Calculated properties

According to ωB97X-D3(BJ), the gas-phase ligand exchange Cu(dmap)2 + Al(CH3)3 → Cu(dmap)(CH3) + Al(dmap)(CH3)2 (dmap: 1-dimethylamino-2-propoxide) has a length of the new aluminum–oxygen bond in the second reaction product of 1.76 Å, a MBO(Al–O) for the new bond in the second product of 1.43 and a Hirshfeld charge of the aluminum atom in the second product of 0.46 e.

At the ωB97X-D3(BJ) level, the reactant complex of the gas-phase protolysis Al(CH3CH(CH3)O)(CH3)2 + CH3OH → Al(CH3O)(CH3)2 + CH3CH(CH3)OH (singlet) shows an Al–O separation for the bond that undergoes scission in the reaction of 1.76 Å, an Al-O Mayer bond order (bond broken by the reaction) of 0.94, a H–O separation for the bond that undergoes scission in the reaction of 0.98 Å, a H-O Mayer bond order (bond broken by the reaction) of 0.90, a separation of the aluminum and oxygen atoms between which the reaction forms a bond of 1.99 Å and a Mayer bond index of the Al-O bond that the reaction creates of 0.46.

At the ωB97X-D3(BJ) level, the transition state of the gas-phase ligand exchange Rh(hfac)(CO)2 + AlH(CH3)2 → RhH(CO)2 + Al(hfac)(CH3)2 (singlet path, step 2 of 2; hfac: hexafluoroacetylacetonate) shows a separation of the aluminum and oxygen atoms between which the reaction forms a bond of 1.91 Å and a Mayer bond index of the Al-O bond that the reaction creates of 0.71.